{"compound": "Cd₂SbI", "space_group": "#122", "system": "carriers: electrons", "method": "a calculation of masses (PBEsol's bands fitted to HSE06's, with spin-orbit coupling)", "minimum same-k energy spacing from the lowest conduction band to the next near the conduction band minimum in HSE06 [eV]": 1.60}
{"compound": "Mg₂NiH₄ (dimagnesium nickel tetrahydride)", "space_group": "#114", "system": "carriers: electrons", "method": "a calculation of masses (PBEsol's bands fitted to HSE06's, without spin-orbit coupling)", "minimum same-k energy spacing from the lowest conduction band to the next near the conduction band minimum in HSE06 [eV]": 0.00}
{"compound": "CaNaI₃", "space_group": "#161", "system": "carriers: electrons", "method": "a calculation of masses (PBEsol's bands fitted to HSE06's, with spin-orbit coupling)", "minimum same-k energy spacing from the lowest conduction band to the next near the conduction band minimum in HSE06 [eV]": 0.34}
{"compound": "double perovskite barium calcium tungsten oxide", "space_group": "#225", "system": "carriers: both", "method": "a calculation of masses (PBEsol's bands fitted to HSE06's, with spin-orbit coupling only for holes)", "minimum same-k energy spacing from the lowest conduction band to the next near the conduction band minimum in HSE06 [eV]": 1.03, "average hole effective mass (HSE06) [m0]": 2.40, "m_h* in the lightest direction (HSE06) [m0]": 2.40, "HSE06 hole effective mass along the heaviest direction [m0]": 2.40, "hole density-of-states effective mass (HSE06) [m0]": 6.76, "assured DOS mass m_d* for holes from HSE06 [m0]": 6.76}
{"compound": "BeGeN2", "space_group": "Pmc21", "system": "carriers: electrons", "method": "a calculation of masses (PBEsol's bands fitted to HSE06's, without spin-orbit coupling)", "minimum same-k energy spacing from the lowest conduction band to the next near the conduction band minimum in HSE06 [eV]": 1.26}
{"compound": "KYO2", "space_group": "P63/mmc", "system": "carriers: electrons", "method": "a calculation of masses (PBEsol's bands fitted to HSE06's, without spin-orbit coupling)", "minimum same-k energy spacing from the lowest conduction band to the next near the conduction band minimum in HSE06 [eV]": 0.67}